According to DFT-PBEsol, the (100) surface of Hf2TaNbGe2 (space group Immm) (3.8 Å film) has a surface energy of 2.4 J/m².
At the HSE12s level, the (100) surface plane of Ti$_{3}$CN$_{2}$ (space group P4/nmm) (9.0-Å-thick slab) (remark: doubtful: it includes the strain energy of another functional's geometry) shows a surface energy of 3.4 J/m².
According to vdW-DF3-opt2, the (100) surface plane of Rb$_{2}$NaHgF$_{6}$ (space group I4/m) (6.1-Å-thick slab) (remark: doubtful: it includes the strain energy of another functional's geometry) has a surface energy of 0.4 J/m².
According to EAM (force field), the (110) surface of Ta2WCu (space group P4/mmm) (4.6 Å film) has a surface energy of 2.1 J/m².
At the DFT-r2SCAN level, the (110) surface plane of CaPtAl$_{4}$ (space group Cmcm) (4.0-Å-thick slab) shows a surface energy of 1.3 J/m².
According to DFT-r2SCAN, the (010) surface of Sr2CdTeO6 (space group C2/m) (8.6 Å film) has a surface energy of 1.2 J/m².
At the DFT-r2SCAN level, the (010) surface of TlCuTiTe3 (space group P21/m) (7.8 Å film) shows a surface energy of 0.3 J/m².
According to GAM, the (10-10) surface of HfPdNiAl (space group P63mc) (10.8 Å film) (remark: doubtful: it includes the strain energy of another functional's geometry) has a surface energy of 2.4 J/m².
At the DFT-PBEsol level, the (110) surface of SrMgLaIn (space group P4mm) (13.9 Å film) shows a surface energy of 0.7 J/m².
At the DFT-r2SCAN level, the (110) surface plane of CdZnTe$_{2}$ (space group Pmc2$_{1}$) (3.8-Å-thick slab) shows a surface energy of 0.2 J/m².
According to r2SCAN+rVV10, the (11-20) surface of SrMnTeO6 (space group P312) (10.2 Å film) (remark: doubtful: it includes the strain energy of another functional's geometry) has a surface energy of 1.5 J/m².
According to r2SCAN+D3(BJ)-ATM, the (110) surface plane of calcium silicon nitride (space group I$\bar{4}$2d) (7.4-Å-thick slab) has a surface energy of 1.8 J/m².
According to PET-MAD-S 1.6 (machine-learned potential), the (100) surface plane of InGa$_{2}$As$_{2}$Sb (space group Imm2) (6.3-Å-thick slab) has a surface energy of 0.6 J/m².
According to BEEF-vdW, the (100) surface of NbNi4 (space group Imma) (7.6 Å film) (remark: doubtful: it includes the strain energy of another functional's geometry) has a surface energy of 2.2 J/m².
According to DFT-r2SCAN, the (101) surface of Ti5AlPb2 (space group I4/mcm) (4.6 Å film) has a surface energy of 1.5 J/m².
According to vdW-DF3-opt1, the (111) surface plane of L12 TaRh$_{3}$ (8.9-Å-thick slab) (remark: doubtful: it includes the strain energy of another functional's geometry) has a surface energy of 2.8 J/m².
At the SCAN+rVV10 level, the (11$\bar{2}$0) surface plane of NiAs-type barium oxide (15.0-Å-thick slab) (remark: doubtful: it includes the strain energy of another functional's geometry) shows a surface energy of 0.8 J/m².
According to BLYP, the (010) surface plane of ZrTaC$_{2}$ (space group Pmmn) (6.8-Å-thick slab) (remark: doubtful: it includes the strain energy of another functional's geometry) has a surface energy of 1.0 J/m².
At the r2SCAN+D3(BJ) level, the (11$\bar{2}$0) surface plane of Sc$_{2}$InS (space group R$\bar{3}$m) (3.5-Å-thick slab) shows a surface energy of 1.4 J/m².
According to SCAN+rVV10, the (100) surface of TaWAu (space group P4/nmm) (4.9 Å film) (remark: doubtful: it includes the strain energy of another functional's geometry) has a surface energy of 2.9 J/m².
At the r2SCAN+SOC level, the (0001) surface of Nb4W3 (space group R-3m) (6.5 Å film) shows a surface energy of 3.6 J/m².
According to MACE-MPA-0 (machine-learned potential), the (100) surface plane of Ca$_{2}$Pt$_{2}$In (space group C2/c) (14.5-Å-thick slab) has a surface energy of 0.9 J/m².
At the PET-OMat-S (machine-learned potential) level, the (111) surface plane of Mn$_{3}$Rh (space group Pm$\bar{3}$m) (8.2-Å-thick slab) shows a surface energy of 2.2 J/m².
According to PET-MAD-S 1.6 (machine-learned potential), the (0001) surface plane of Nb$_{2}$W$_{3}$Mo$_{4}$ (space group P$\bar{3}$m1) (16.6-Å-thick slab) has a surface energy of 3.4 J/m².